formula, case, method, remark, "electronic adsorption energy ΔE_ads, exothermic negative [eV]"
"HF on bare silicon(111), (2×2) with adatoms and rest atoms", "intact molecule, surface coverage 0.65 nm^-2", ωB97M-V//r2SCAN+rVV10, "the same calculation in r2SCAN+rVV10 missed its lab check; at best metastable, as a reacted form is lower in r2SCAN+rVV10", -0.37
SiMe3(NMe2) adsorbed on α-quartz SiO2(0001) with 9.7 geminal silanols per nm², "intact molecule, surface coverage 0.70 nm^-2", rev-vdW-DF2//r2SCAN+rVV10, the same calculation in r2SCAN+rVV10 missed its lab check, -0.76